Computed values

r2SCAN+rVV10 run on bare InAs(110), reaction N (adatom) + As (top layer) → N (top layer) + As (adatom) (incorporation of an adatom), 1.57 nm² simulation cell finished: Bader charge of the N adatom = -1.12 e